Simulation summary

According to PBEsol+DMFT, MnNi2Li [Fm-3m] (on the lattice of MnPd2Li) has a highest long-lived on-site d-electron moment in the paramagnetic (PM) phase of 3.766 μ_B and a largest instantaneous d-shell magnetic moment of 3.869 μ_B.
According to PBEsol+DMFT, CaMnAsH [P4/nmm, No. 129] has a highest long-lived on-site d-electron moment in the paramagnetic (PM) phase of 2.241 μ_B and a largest instantaneous d-shell magnetic moment of 2.811 μ_B.
At the PBEsol+DMFT level, MnTe [F-43m] (-0.75% biaxial strain in the (111) plane) shows a highest long-lived on-site d-electron moment in the paramagnetic (PM) phase of 4.237 μ_B and a largest instantaneous d-shell magnetic moment of 4.296 μ_B.
According to PBEsol+DMFT, Ti4Mn3Ru [Pmmm, No. 47] (-0.8% biaxial strain in the (001) plane) has a highest long-lived on-site d-electron moment in the paramagnetic (PM) phase of 0.467 μ_B, a largest instantaneous d-shell magnetic moment of 1.976 μ_B and a quasiparticle mass enhancement factor m*/m_b of 1.388.
According to PBEsol+DMFT, Zr2IrRu3 [R-3m, No. 166] (+0.75% biaxial strain in the (0001) plane) has a highest long-lived on-site d-electron moment in the paramagnetic (PM) phase of 0.184 μ_B, a largest instantaneous d-shell magnetic moment of 1.566 μ_B and a quasiparticle mass enhancement factor m*/m_b of 1.160.
According to PBEsol+DMFT, BaMnBi2O8 [C2/m, No. 12] has a highest long-lived on-site d-electron moment in the paramagnetic (PM) phase of 2.898 μ_B and a largest instantaneous d-shell magnetic moment of 3.115 μ_B.
At the PBEsol+DMFT level, TiFe2Al [P4/mmm, No. 123] (-1.5% biaxial strain in the (100) plane) shows a highest long-lived on-site d-electron moment in the paramagnetic (PM) phase of 0.344 μ_B, a largest instantaneous d-shell magnetic moment of 1.683 μ_B and a quasiparticle mass enhancement factor m*/m_b of 1.446.
According to PBEsol+DMFT, VCrGaC [P-3m1, No. 164] has a highest long-lived on-site d-electron moment in the paramagnetic (PM) phase of 0.290 μ_B, a largest instantaneous d-shell magnetic moment of 1.946 μ_B and a quasiparticle mass enhancement factor m*/m_b of 1.279.
According to PBEsol+DMFT, MnAg2Ga [P4/mmm, No. 123] has a highest long-lived on-site d-electron moment in the paramagnetic (PM) phase of 3.497 μ_B and a largest instantaneous d-shell magnetic moment of 3.632 μ_B.
At the PBEsol+DMFT level, Na2MnSiSe4 [P-4, No. 81] (+1% biaxial strain in the (100) plane) shows a highest long-lived on-site d-electron moment in the paramagnetic (PM) phase of 4.758 μ_B and a largest instantaneous d-shell magnetic moment of 4.784 μ_B.
At the PBEsol+DMFT level, RhCo2Ni8 [C2/m, No. 12] (-1.6% biaxial strain in the (010) plane) shows a highest long-lived on-site d-electron moment in the paramagnetic (PM) phase of 1.170 μ_B, a largest instantaneous d-shell magnetic moment of 1.720 μ_B and a quasiparticle mass enhancement factor m*/m_b of 2.347.
At the PBEsol+DMFT level, MgNi2Te3 [P6322, No. 182] shows a highest long-lived on-site d-electron moment in the paramagnetic (PM) phase of 0.233 μ_B, a largest instantaneous d-shell magnetic moment of 1.007 μ_B and a quasiparticle mass enhancement factor m*/m_b of 1.604.
According to PBEsol+DMFT, ScNi4Zn [F-43m, No. 216] has a highest long-lived on-site d-electron moment in the paramagnetic (PM) phase of 0.097 μ_B, a largest instantaneous d-shell magnetic moment of 0.992 μ_B and a quasiparticle mass enhancement factor m*/m_b of 1.504.
According to PBEsol+DMFT, RuF2Cl2 [Cmmm, No. 65] (on the lattice of RuF2Br2) has a highest long-lived on-site d-electron moment in the paramagnetic (PM) phase of 1.855 μ_B and a largest instantaneous d-shell magnetic moment of 2.188 μ_B.
At the PBEsol+DMFT level, FeCu2 [Fmmm] (remark: not the ground state) shows a highest long-lived on-site d-electron moment in the paramagnetic (PM) phase of 2.047 μ_B and a largest instantaneous d-shell magnetic moment of 2.451 μ_B.
According to PBEsol+DMFT, Ti2TaAl [P4/mmm] has a highest long-lived on-site d-electron moment in the paramagnetic (PM) phase of 0.140 μ_B, a largest instantaneous d-shell magnetic moment of 1.639 μ_B and a quasiparticle mass enhancement factor m*/m_b of 1.120.
According to PBEsol+DMFT, FeCo4Mn [P6/mmm] has a highest long-lived on-site d-electron moment in the paramagnetic (PM) phase of 1.987 μ_B, a largest instantaneous d-shell magnetic moment of 2.796 μ_B and a quasiparticle mass enhancement factor m*/m_b of 2.379.
At the PBEsol+DMFT level, MoZn12 [Im-3, No. 204] shows a highest long-lived on-site d-electron moment in the paramagnetic (PM) phase of 0.163 μ_B, a largest instantaneous d-shell magnetic moment of 1.721 μ_B and a quasiparticle mass enhancement factor m*/m_b of 1.054.
According to PBEsol+DMFT, AgPd4Sn [F-43m, No. 216] has a highest long-lived on-site d-electron moment in the paramagnetic (PM) phase of 0.043 μ_B, a largest instantaneous d-shell magnetic moment of 0.676 μ_B and a quasiparticle mass enhancement factor m*/m_b of 1.071.
At the PBEsol+DMFT level, MnCo4Ga3 [Pmmm, No. 47] (+1.6% biaxial strain in the (100) plane) shows a highest long-lived on-site d-electron moment in the paramagnetic (PM) phase of 3.400 μ_B and a largest instantaneous d-shell magnetic moment of 3.591 μ_B.
At the PBEsol+DMFT level, CoCu2Al2 [I4/mmm, No. 139] shows a highest long-lived on-site d-electron moment in the paramagnetic (PM) phase of 1.258 μ_B, a largest instantaneous d-shell magnetic moment of 1.695 μ_B and a quasiparticle mass enhancement factor m*/m_b of 3.730.
According to PBEsol+DMFT, Fe3ZnCd2 [P4/mmm, No. 123] has a highest long-lived on-site d-electron moment in the paramagnetic (PM) phase of 2.290 μ_B and a largest instantaneous d-shell magnetic moment of 2.544 μ_B.
According to PBEsol+DMFT, MnFePtCo [Imm2, No. 44] has a highest long-lived on-site d-electron moment in the paramagnetic (PM) phase of 2.640 μ_B and a largest instantaneous d-shell magnetic moment of 3.110 μ_B.
According to PBEsol+DMFT, RhCo2Pt2 [C2/m] has a highest long-lived on-site d-electron moment in the paramagnetic (PM) phase of 1.264 μ_B, a largest instantaneous d-shell magnetic moment of 1.809 μ_B and a quasiparticle mass enhancement factor m*/m_b of 2.535.
According to PBEsol+DMFT, Ti3Pd2PtIn3 [P-62m] has a highest long-lived on-site d-electron moment in the paramagnetic (PM) phase of 0.443 μ_B, a largest instantaneous d-shell magnetic moment of 1.687 μ_B and a quasiparticle mass enhancement factor m*/m_b of 1.490.
At the PBEsol+DMFT level, Na2MnI6 [Fm-3m, No. 225] shows a highest long-lived on-site d-electron moment in the paramagnetic (PM) phase of 3.748 μ_B and a largest instantaneous d-shell magnetic moment of 3.917 μ_B.
According to PBEsol+DMFT, Mn4Fe2PtNi3 [P4mm] has a highest long-lived on-site d-electron moment in the paramagnetic (PM) phase of 3.406 μ_B and a largest instantaneous d-shell magnetic moment of 3.590 μ_B.